Compound & Symmetry & System & Theory & Remark & Result \\
\hline
LaAu3(CN)6·3H2O & P6_3/mcm, #193 & Au-197 Mossbauer data & r2SCAN+rVV10 & - & quadrupolar splitting for Au -8.71 mm/s; main component Vzz of the EFG tensor at Au -81.8 ×10²¹ V/m²; electric field gradient asymmetry η at the gold nucleus 0.14 \\
magnesium vanadium oxide (Mg2V2O7) & C2/c, #15 & valence-band holes & r2SCAN + spin-orbit coupling & The holes are so heavy that they may hop rather than move in bands, which the calculation assumes & maximum power factor divided by relaxation time at 600 K 11 ×10¹⁰ W/(m K² s); maximum power factor divided by relaxation time at 900 K 12 ×10¹⁰ W/(m K² s) \\
Ca5Ge2Sb & I4/mcm, #140 & - & DFT (r2SCAN) & - & average Bader volume per Ca atom 16.4 Å3; average Bader volume per Ge atom 39.6 Å3; average Bader volume per Sb atom 56.8 Å3 \\
sodium neptunium vanadium nitride (Na3Np2VN6) & C2/m, #12 & - & r2SCAN shifted to the HSE06 gap & - & n at 589 nm 1.70 \\
nickel gold iodide (NiAuI4) & C2/m, #12 & - & r2SCAN+U+rVV10 & - & formation energy -0.10 eV per atom \\
Ba4P2O & Cmce, #64 & conduction electrons & r2SCAN + spin-orbit coupling & - & maximum power factor divided by relaxation time at 600 K with a Seebeck coefficient magnitude of at least 100 μV/K 9.1 ×10¹⁰ W/(m K² s) \\
chromium vanadium sulfide (Cr2VS4) & Cm, #8 & - & DFT (r2SCAN) & - & root-mean-square displacement of Cr along one axis at 298 K 0.073 Å; root-mean-square displacement of V along one axis at 298 K 0.076 Å; root-mean-square displacement of S along one axis at 298 K 0.074 Å \\
lanthanum osmium chloride (La6OsCl11) & C2/m, #12 & - & r2SCAN+rVV10 & - & electron effective mass perpendicular to the ab plane 47 m_e \\
Ti-V-Mn compound TiVMn & Imma, #74 & - & DFT (r2SCAN) & - & ΘCW -391 K; magnon band width 1070 meV \\
a-Al0.9Y0.1O0.91N0.39 on GaN & - & - & r2SCAN with hybrid band edges & a learned potential made the glass; this method missed its lab check & VBO (hole barrier) 0.323 eV \\
Y2RhAu & P4/mmm & - & DFT (r2SCAN) & - & main component Vzz of the EFG tensor at Au -0.62 ×10²¹ V/m²; electric field gradient asymmetry η at the gold nucleus 0.00 \\
Bi3SeS3 & P2_1/m, #11 & - & r2SCAN + spin-orbit coupling & The undoped crystal's own electrons and holes change the coefficient by 10 μV/K or more up to 10²¹ per cm³ at 300 K, up to 10²¹ at 600 K and up to 10²¹ at 900 K, and the second set's often at heavier doping and lower temperature too. Those values, of which some even have their sign reversed, hang on the overlap, and on giving electrons and holes the same relaxation time. r2SCAN can close a real gap. HSE06 gives these bands no gap & undoped Seebeck coefficient at 300 K in the density-of-states scattering model 1 uV/K \\
francium gold sulfide (FrAuS) & Cmcm, #63 & Au-197 Mossbauer data & r2SCAN+rVV10 & - & quadrupolar splitting for Au -6.02 mm/s; main component Vzz of the EFG tensor at Au -56.6 ×10²¹ V/m²; electric field gradient asymmetry η at the gold nucleus 0.13 \\
Bi3O2Se3 & I4/mmm, #139 & conduction electrons & r2SCAN + spin-orbit coupling & The undoped crystal's own electrons and holes change the coefficient by 10 μV/K or more up to 10¹⁸ per cm³ at 300 K, up to 10¹⁹ at 600 K and up to 10²⁰ at 900 K, and the second set's often at heavier doping and lower temperature too. Those values hang on the gap, and on giving electrons and holes the same relaxation time. r2SCAN usually makes a gap too narrow & maximum power factor divided by relaxation time at 300 K 9.3 ×10¹⁰ W/(m K² s); maximum power factor divided by relaxation time at 600 K 24 ×10¹⁰ W/(m K² s); maximum power factor divided by relaxation time at 900 K 44 ×10¹⁰ W/(m K² s) \\
Ni-Ir-Pd compound Ni2IrPd & Pmmm, #47 & - & DFT (r2SCAN) & With all its spins parallel, the crystal lies 5.5 meV per spin above this order in r2SCAN, which is far less than in the model. So its spins don't follow the model, and none of these values can be relied on & Néel point 269 K; molecular-field ordering temperature 315 K \\
Ti-Co compound Ti2Co7 & Fmmm, #69 & - & r2SCAN + spin-orbit coupling & - & magnetocrystalline anisotropy constant 1.17 MJ/m³; MAE 0.11 meV per magnetic atom; magnetic anisotropy field HK 2.9 T; magnetic hardness parameter 1.19; upper limit of the energy product 207 kJ/m³ \\